With PBEsol on HSE06 geometries, we obtain for niobium on the gallium site (Nb_{Ga}) in GaN (charge +1, spin 1/2, about C1 symmetry, nucleus: Nb with 4 N at 1.98 to 2.05 Å, part of the defect and with the most spin) (remark: transition-metal guests' couplings missed their lab check; the orbital term is left out, and may be large) an anisotropic hyperfine constant b of ⁹³Nb (A∥ = a + 2b) of -85.4 MHz.

Calculations on the reaction RuCl4* → RuCl3* + Cl* on Al-terminated RuAl(100) precovered with 4.7 C2H5 per nm² (1.07 nm² cell) with harmonic transition-state theory on optB88-vdW//rev-vdW-DF2 (remark: the same calculation in rev-vdW-DF2 missed its lab check on clean surfaces' barriers; the layer rearranges into a higher form than its reference, and a lower one may exist; the barrier may be too high, as the path starts above the reactants' lowest state; may be too fast, as any rise to the separated fragments isn't counted) yield a log10 of the rate constant of the forward reaction in s⁻¹ at 200 °C of 8.5, a log10 of the rate constant of the forward reaction in s⁻¹ at 300 °C of 9.4 and a log10 of the rate constant of the forward reaction in s⁻¹ at 400 °C of 10.0.

With r²SCAN, we obtain for hcp Ru (11-22)[1-100] symmetric tilt grain boundary containing Mg (substituted for the most compressed Ru atom, one solute atom per 0.95 nm² of grain boundary) (remark: this method missed its lab check) a ΔE_seg (bulk Ru substitutional reference, negative = exothermic segregation) of -0.16 eV.

With PW6B95-D3(BJ)//ωB97X-D3(BJ), we obtain for the gas-phase oxidative-addition pathway from NiCl2 + CH4 to NiH(CH3)Cl2 (remark: the same calculation in ωB97M-V missed its lab check on activation energies) a ΔH‡(298 K) relative to separated reactants on the triplet surface of 273.7 kJ/mol.

With GGA-PBEsol, we obtain for Nb migration along the Ti-terminated Rh(111)/TiN(111) coincidence interface (16:13 lattice match, 13.9° rotation, strains of -0.4% and -0.4% in TiN) (remark: the same calculation in r2SCAN missed its lab check; an idealized interface; metastable, as the host can rebuild around the defect) a migration energy of the substitutional niobium–rhodium vacancy complex along [-101] of 2.14 eV and a migration energy of the substitutional niobium–rhodium vacancy complex along [1-21] of 2.14 eV.

With RPBE, we obtain for a single Ir atom adsorbed at an A-type, square-microfaceted step of Au(111) (remark: the same calculation in r2SCAN+rVV10 missed its lab check on metal adatoms; the adatom is metastable, as it's lower once it enters or rearranges the surface) an adsorption energy at the step foot, relative to the free atom (negative = bound) of -4.025 eV.

Calculations on interstitial H near the Si3N4/GaN interfaces on both polar faces (Si3N4 on N-face GaN(000-1), interface 2, 2.5 Å deep in the GaN, 1 N neighbours for q = +1, 2 Ga for q = -1) with HSE06 (remark: one site in one model) yield a M_tot (spin) for charge state +1 of 0.00 μ_B, a shortest interatomic distance from the H atom to a bonded neighbour, N, charge state +1 of 1.017 Å and an IAO-based partial atomic charge on H at total charge +1 of 0.27 e.

With binary-encounter-Bethe (BEB) theory on G0W0 levels//ωB97X-D3(BJ), we obtain for gaseous FeBr2(CO) (name: dibromo(carbonyl)iron) (remark: not checked against measurements) a total electron-impact ionization cross section Q_ion(12 eV) of 0.854 Å², a total electron-impact ionization cross section Q_ion(15 eV) of 3.00 Å², a total electron-impact ionization cross section Q_ion(20 eV) of 6.10 Å², a total electron-impact ionization cross section Q_ion(30 eV) of 10.4 Å², a total electron-impact ionization cross section Q_ion(50 eV) of 13.8 Å² and a total electron-impact ionization cross section Q_ion(70 eV) of 14.5 Å².